Q: What does DFT (PBEsol) give for a (10-10) slab of CoNiGe [P-62m, hexagonal] (22.8 Å film) (remark: doubtful)?
A: The density of states within about 0.2 eV of the Fermi level is 1.016 states/eV per atom, the spin polarisation near the Fermi level is -17.27 % and the largest spin moment on one atom is 1.216 μB.

Q: What does AM05 give for the (010) surface of YHfNi2Al4 [Amm2] (10.1 Å film)?
A: The density of states within about 0.2 eV of the Fermi level is 0.510 states/eV per atom.

Task: estimate the WC result for Zr<sub>2</sub>Sn [P4/nmm, tetragonal].
Answer: density of states within about 0.2 eV of the Fermi level 0.789 states/eV per atom

Task: estimate the r2SCAN+SOC result for a (010) slab of PdIn<sub>2</sub> [Fddd, orthorhombic] (7.4 Å film).
Answer: density of states within about 0.2 eV of the Fermi level 0.419 states/eV per atom

Q: What does r2SCAN meta-GGA give for a (100)-cut slab of NiAu<sub>2</sub>In (about 8 Å thick ({110} on the underlying tetragonal axes)) (remark: doubtful)?
A: The density of states within about 0.2 eV of the Fermi level is 0.510 states/eV per atom.

Q: What does vdW-DF-cx give for a (10-10) slab of Mg<sub>3</sub>La<sub>3</sub>Ir<sub>2</sub>Au [P-62m, hexagonal] (6.5 Å film)?
A: The density of states within about 0.2 eV of the Fermi level is 0.667 states/eV per atom.

Task: estimate the r2SCAN meta-GGA result for a (100) slab of LaIrPtSi<sub>2</sub> [P4/nmm, tetragonal] (6.3 Å film).
Answer: density of states within about 0.2 eV of the Fermi level 0.652 states/eV per atom

Task: estimate the HSE06 hybrid DFT result for the (100) surface of SrNiSi3 [I4mm] (6.2 Å film) (remark: doubtful).
Answer: density of states within about 0.2 eV of the Fermi level 0.396 states/eV per atom

Task: estimate the HSE06 hybrid DFT result for a (10-10) slab of Rh<sub>2</sub>Au<sub>3</sub>Zn<sub>4</sub> [P-3m1, trigonal] (3.7 Å film) (remark: doubtful).
Answer: density of states within about 0.2 eV of the Fermi level 0.282 states/eV per atom

Task: estimate the r2SCAN meta-GGA result for a (100) slab of HfPtZn [Cmcm, orthorhombic] (4.3 Å film) (remark: doubtful).
Answer: density of states within about 0.2 eV of the Fermi level 0.623 states/eV per atom

Q: What does mBEEF give for a (100) slab of LaZrNbN<sub>3</sub> [P2<sub>1</sub>/m, monoclinic] (11.2 Å film)?
A: The density of states within about 0.2 eV of the Fermi level is 0.384 states/eV per atom.

Q: What does DFT-LDA give for the (111) surface of Ti3Te [Pm-3m] (7.1 Å film)?
A: The density of states within about 0.2 eV of the Fermi level is 1.506 states/eV per atom.

Q: What does DFT (PBEsol) give for a (110)-cut slab of Pd<sub>2</sub>AuZn (about 9 Å thick)?
A: The density of states within about 0.2 eV of the Fermi level is 0.265 states/eV per atom.

Q: What does DFT (PBEsol) give for a (100) slab of YRuSb<sub>2</sub> [P4/nmm, tetragonal] (13.0 Å film)?
A: The density of states within about 0.2 eV of the Fermi level is 0.571 states/eV per atom.

Task: estimate the r2SCAN meta-GGA result for Y<sub>5</sub>NiSe<sub>4</sub> [I4/m, tetragonal].
Answer: density of states within about 0.2 eV of the Fermi level 0.663 states/eV per atom

Task: estimate the MGGAC result for a (110) slab of L21 HfPd<sub>2</sub>Al (6.7 Å film).
Answer: density of states within about 0.2 eV of the Fermi level 0.431 states/eV per atom

Task: estimate the N12 result for a sheet of NbMo2Se4Te2 [Cm] (1 layer).
Answer: density of states within about 0.2 eV of the Fermi level 0.504 states/eV per atom

Q: What does r2SCAN meta-GGA give for a (10-10) film of Ca6PdBi2 (about 7 Å thick (on the ordered crystal's own axes), with Mg for the outermost Ca)?
A: The density of states within about 0.2 eV of the Fermi level is 0.597 states/eV per atom.

Q: What does DFT (PBEsol) give for a (001)-cut slab of FeCo<sub>6</sub>Ni<sub>2</sub> (about 10 Å thick (on the ordered crystal's own axes), with Mn for the outermost Co)?
A: The density of states within about 0.2 eV of the Fermi level is 1.226 states/eV per atom, the spin polarisation near the Fermi level is -48.96 % and the largest spin moment on one atom is 3.235 μB.

Q: What does r2SCAN meta-GGA give for a (100) slab of Ca<sub>5</sub>Ag [C2/m, monoclinic] (12.1 Å film) (remark: doubtful)?
A: The density of states within about 0.2 eV of the Fermi level is 1.133 states/eV per atom.

Task: estimate the HSE06 hybrid DFT result for a (010) slab of Y<sub>3</sub>Cu<sub>4</sub>Zn<sub>2</sub> [C2/m, monoclinic] (8.5 Å film).
Answer: density of states within about 0.2 eV of the Fermi level 0.526 states/eV per atom

Q: What does HSEsol give for a (11-20) slab of TiPtGa [P6<sub>3</sub>/mmc, hexagonal] (8.7 Å film)?
A: The density of states within about 0.2 eV of the Fermi level is 0.428 states/eV per atom.

Task: estimate the optB86b-vdW result for MgCuP [P-62m].
Answer: density of states within about 0.2 eV of the Fermi level 0.031 states/eV per atom

Q: What does DFT (PBEsol) give for a (10-10) slab of TiPdSi [P-62m, hexagonal] (9.2 Å film)?
A: The density of states within about 0.2 eV of the Fermi level is 0.942 states/eV per atom.